α-cristobalite SiO2(101) with 4.9 single silanols per nm², reaction O-GaCl2* + H2O → O-GaCl(OH)* + HCl (co-reactant's ligand exchange; following O-H* + GaCl3 → O-GaCl2* + HCl; the grafted Ga is bonded to one O and one OH of the surface), 1.63 nm² cell by transition-state theory on rev-vdW-DF2//r²SCAN+rVV10 (remark: r2SCAN+rVV10 missed its lab check on barriers; a higher saddle may lie on the way) => log10(k/s⁻¹) from the adsorbed state at 400 °C 2.8
hydroxylated anatase TiO2(001), with 4.7 terminal OH per nm², reaction OH* + H2S → SH* + H2O (surface group's replacement), 1.28 nm² cell by transition-state theory on r²SCAN+rVV10 (remark: not checked against measurements; the products lie above the transition state) => log10(k/s⁻¹) from the adsorbed state at 300 °C 6.3, log10(k/s⁻¹) from the adsorbed state at 400 °C 7.2
otherwise hydrogen-terminated Ge(001) 2x1 surface, reaction SnH3* + H* → SnH2* + H2(g) (elimination from an adsorbed fragment; the group's H leaves with the other site's H) at the two atoms of one dimer (Ge-SnH3 and Ge-H), periodic surface cell, 2.56 nm² by transition-state theory on rev-vdW-DF2//r²SCAN+rVV10 (remark: not checked against measurements) => log10 of k in 1/s for the activated step at a temperature of 300 °C 2.5, log10 of k in 1/s for the activated step at a temperature of 400 °C 4.2, log10 of k in 1/s for the activated step at a temperature of 500 °C 5.4
otherwise clean 2×1-reconstructed Si(001) under an in-plane strain of +3.0%, reaction SiH2Cl* → SiH2* + Cl* (decomposition of an adsorbed fragment; the group's Cl moves to a surface Si atom that is three or more bonds from its site, and its Si atom bonds to a surface Si atom that is two bonds from its site) at the two atoms of one dimer (Si-SiH2Cl and Si-Cl), periodic surface cell, 2.51 nm² by transition-state theory on HSE06-D3(BJ)//r²SCAN+rVV10 (remark: r2SCAN+rVV10 missed its lab check on barriers; a bare dimer is flat rather than buckled in some state; on this stretched face a flat dimer may be lower; the path was followed in a higher electronic state; the reference surface relaxed to a lower form) => log10 of k in 1/s for the activated step at a temperature of 400 °C 6.0, log10 of k in 1/s for the activated step at a temperature of 600 °C 7.4, log10 of k in 1/s for the activated step at a temperature of 800 °C 8.3, log10 of k in 1/s for the activated step at a temperature of 1000 °C 8.9
β-Si3N4(0001) with 6.0 NH2 and 6.0 NH per nm², reaction N-H* + Si(NCO)4 → N-Si(NCO)3* + HNCO (first ligand exchange), 1.50 nm² cell by transition-state theory on rev-vdW-DF2//r²SCAN+rVV10 (remark: r2SCAN+rVV10 missed its lab check on barriers) => log10(k/s⁻¹) from the adsorbed state at 300 °C 10.3, log10(k/s⁻¹) from the adsorbed state at 400 °C 10.6
monoclinic HfO$_2$(001) hydroxylated to 7.6 bridging OH/nm², reaction O-AlEt2* + H2O → O-AlEt(OH)* + C2H6 (co-reactant's ligand exchange; following O-H* + AlEt3 → O-AlEt2* + C2H6; the grafted Al is bonded to two O of the surface), slab area 1.06 nm² per cell by transition-state theory on rev-vdW-DF2//r²SCAN+rVV10 (remark: r2SCAN+rVV10 missed its lab check on barriers; the barrier may be largely the molecule's release from another site) => log10(k/s⁻¹) from the adsorbed state at 400 °C 7.1
pristine InAs(110) surface, etch step *InBr2 + Br2(g) → *InBr2-Br + Br (on 1 As), where Br is shared with In (Br2 splitting its Br-Br bond; once the site has reacted with 2 Br2), 1.57 nm^2 surface supercell by transition-state theory on RPBE//r²SCAN+rVV10 (remark: not checked against measurements; a higher saddle may lie on the way; a lower path may exist; the saddle covers only a later part of the step; the saddle may be that of another motion) => log10 of the rate constant for crossing the barrier from the initial state, in s⁻¹, at 25 °C 3.2, log10 of the rate constant for crossing the barrier from the initial state, in s⁻¹, at 250 °C 7.1, log10 of the rate constant for crossing the barrier from the initial state, in s⁻¹, at 600 °C 9.2
bare GaP(110), etch step *PH2 + *PH → *P + PH3(g) (PH3 forming from PH2 and a neighbouring PH; once the site has reacted with 3 HBr), 1.25 nm² cell by transition-state theory on RPBE//r²SCAN+rVV10 (remark: not checked against measurements; the initial surface may have a lower form) => log (base 10) of the elementary rate constant for barrier crossing, in 1/s, at a temperature of 25 °C -15.4, log (base 10) of the elementary rate constant for barrier crossing, in 1/s, at a temperature of 250 °C -2.8, log (base 10) of the elementary rate constant for barrier crossing, in 1/s, at a temperature of 600 °C 3.9
hydroxylated rutile SnO$_2$(110) with 4.7 terminal and 4.7 bridging OH groups per nm², reaction O-H* + InMe3 → O-InMe2* + CH4 (first ligand exchange), periodic surface cell, 1.29 nm² by transition-state theory on rev-vdW-DF2//r²SCAN+rVV10 (remark: r2SCAN+rVV10 missed its lab check on barriers; other bonds change too; sensitive to the slab's thickness) => log10(k/s⁻¹) from the adsorbed state at 300 °C 9.5, log10(k/s⁻¹) from the adsorbed state at 400 °C 9.8
(100) surface of Si$_{0.5}$Ge$_{0.5}$ in the 2×1 reconstruction with one H at each end of every dimer, etch step (*Ge)GeH3 + *Ge-H → *Ge + *Ge + GeH4(g) (GeH4 leaving, with a neighbour's H; once the site has reacted with 2 H2), supercell cross-section 1.22 nm² by transition-state theory on HSE06-D3(BJ)//r²SCAN+rVV10 (remark: r2SCAN+rVV10 missed its lab check on barriers; one random arrangement of the alloy) => log (base 10) of the elementary rate constant for barrier crossing, in 1/s, at a temperature of 25 °C -14.7, log (base 10) of the elementary rate constant for barrier crossing, in 1/s, at a temperature of 250 °C -2.5, log (base 10) of the elementary rate constant for barrier crossing, in 1/s, at a temperature of 600 °C 4.1
pristine W(110) surface, reaction NH2* → NH* + H* (ligand's decomposition on a metal; following NH3 → NH2* + H), periodic surface cell, 1.13 nm² by transition-state theory on r²SCAN+rVV10 (remark: not checked against measurements) => log10 of k in 1/s for the activated step at a temperature of 100 °C 8.5, log10 of k in 1/s for the activated step at a temperature of 200 °C 9.5, log10 of k in 1/s for the activated step at a temperature of 300 °C 10.1, log10 of k in 1/s for the activated step at a temperature of 400 °C 10.6
3C-SiC(001)-2×1 with the rest of the surface covered by H, reaction NH2* → NH* + H* (decomposition of an adsorbed fragment; the group's H moves to a surface Si atom that is bonded to its site) at the two atoms of one dimer (Si-NH2 and bare Si), periodic surface cell, 1.52 nm² by transition-state theory on HSE06-D3(BJ)//r²SCAN+rVV10 (remark: r2SCAN+rVV10 missed its lab check on barriers; the reference surface relaxed to a lower form) => log10 of k in 1/s for the activated step at a temperature of 1100 °C 4.6, log10 of k in 1/s for the activated step at a temperature of 1350 °C 6.0, log10 of k in 1/s for the activated step at a temperature of 1600 °C 7.1
pristine Al(111) surface, reaction OMe* → H2C=O* + H* (ligand's decomposition on a metal; following MeOH → OMe* + H), periodic surface cell, 1.10 nm² by transition-state theory on RPBE//r²SCAN+rVV10 => log10 of k in 1/s for the activated step at a temperature of 100 °C -10.8, log10 of k in 1/s for the activated step at a temperature of 200 °C -5.9, log10 of k in 1/s for the activated step at a temperature of 300 °C -2.7, log10 of k in 1/s for the activated step at a temperature of 400 °C -0.4
LaF$_3$ surface with (0001) orientation, ligand transfer F* + BCl3 → Cl* + BFCl2, which hands Cl to a top La atom (originally bonded to 9 F; already with 2 Cl in place of as many F), 1.33 nm^2 surface supercell by transition-state theory on HSE06-D3(BJ)//r²SCAN+rVV10 (remark: r2SCAN+rVV10 missed its lab check on barriers; other bonds change too; the products lie above the transition state; the saddle may be that of another motion; this method's largest rise lies between other states) => log10(k/s⁻¹) from the adsorbed state at 150 °C 10.0, log10(k/s⁻¹) from the adsorbed state at 250 °C 10.5, log10(k/s⁻¹) from the adsorbed state at 350 °C 10.8
H-passivated GaN(000$\bar{1}$), reaction AlCH3(g) + H* → AlH(CH3)* (insertion in a surface bond) at a surface N atom, 3/4 ML H, 1.05 nm² supercell by transition-state theory on HSE06-D3(BJ)//r²SCAN+rVV10 (remark: not checked against measurements) => log10(k/s⁻¹) from the adsorbed state at 700 °C 8.9, log10(k/s⁻¹) from the adsorbed state at 900 °C 9.7, log10(k/s⁻¹) from the adsorbed state at 1100 °C 10.2
pristine RuO$_2$(110) surface, etch step *OH + *OH → *O + H2O(g) (H2O forming from OH and a neighbouring OH; once the site has reacted with 2 HBr), 1.18 nm^2 surface supercell by transition-state theory on RPBE//r²SCAN+rVV10 (remark: not checked against measurements; its electronic state is in doubt; r2SCAN+rVV10's magnetism here may be an artefact; the initial surface may have a lower form; the products lie above the transition state) => log10 of the rate constant of the barrier-crossing step at 25 °C, with k in s⁻¹ -15.9, log10 of the rate constant of the barrier-crossing step at 250 °C, with k in s⁻¹ -3.1, log10 of the rate constant of the barrier-crossing step at 600 °C, with k in s⁻¹ 3.7
pristine TiN(100) surface, reaction TiCl3* → TiCl2* + Cl* (further dissociation; following TiCl4 → TiCl3* + Cl*; the grafted Ti is bonded to one N of the surface), periodic surface cell, 1.16 nm² by transition-state theory on r²SCAN+rVV10 (remark: not checked against measurements) => log10 of k in 1/s for the activated step at a temperature of 100 °C -1.5, log10 of k in 1/s for the activated step at a temperature of 200 °C 1.5, log10 of k in 1/s for the activated step at a temperature of 300 °C 3.5, log10 of k in 1/s for the activated step at a temperature of 400 °C 4.8
bare wurtzite ZnO(10-10), reaction NH3 → NH2* + H* (dissociative adsorption), slab area 1.34 nm² per cell by transition-state theory on r²SCAN+rVV10 (remark: this method missed its lab check on barriers) => log10(k/s⁻¹) from the adsorbed state at 100 °C 2.5, log10(k/s⁻¹) from the adsorbed state at 200 °C 4.7, log10(k/s⁻¹) from the adsorbed state at 300 °C 6.2, log10(k/s⁻¹) from the adsorbed state at 400 °C 7.2
amorphous Ta$_2$O$_5$ with 4.7 OH groups per square nanometer, reaction O-H* + O-TiCl3* → (O)2TiCl2* + HCl (later ligand exchange; following O-H* + TiCl4 → O-TiCl3* + HCl; the grafted Ti is bonded to two O and one OH of the surface), periodic surface cell, 1.27 nm² by transition-state theory on HSE06-D3(BJ)//r²SCAN+rVV10 (remark: r2SCAN+rVV10 missed its lab check on barriers; may be largely strain; one patch of a glass that a learned potential made) => log10 of k in 1/s for the activated step at a temperature of 100 °C 2.9, log10 of k in 1/s for the activated step at a temperature of 200 °C 5.0, log10 of k in 1/s for the activated step at a temperature of 300 °C 6.3, log10 of k in 1/s for the activated step at a temperature of 400 °C 7.2
(10$\bar{1}$0)-oriented AlN functionalized with a single NH$_2$ at every surface Al site and a single H at every surface N site, reaction N-AlMeCl* + NH2 → N-AlCl(NH2)* + Me (ligand's substitution by a radical; following N-H* + AlMe2Cl → N-AlMeCl* + CH4; the grafted Al is bonded to one N and one NH2 of the surface), slab area 0.93 nm² per cell by transition-state theory on rev-vdW-DF2//r²SCAN+rVV10 (remark: not checked against measurements) => log10(k/s⁻¹) from the adsorbed state at 300 °C 3.5, log10(k/s⁻¹) from the adsorbed state at 400 °C 4.5
hexagonal La$_2$O$_3$, clean (0001) surface, etch step *OH + *OH → *O + H2O(g) (H2O forming from OH and a neighbouring OH; once the site has reacted with 2 HCl), supercell cross-section 1.20 nm² by transition-state theory on rev-vdW-DF2//r²SCAN+rVV10 (remark: not checked against measurements; other bonds change too; the initial surface may have a lower form; the products lie above the transition state) => log (base 10) of the elementary rate constant for barrier crossing, in 1/s, at a temperature of 25 °C -1.4, log (base 10) of the elementary rate constant for barrier crossing, in 1/s, at a temperature of 250 °C 4.7, log (base 10) of the elementary rate constant for barrier crossing, in 1/s, at a temperature of 600 °C 7.8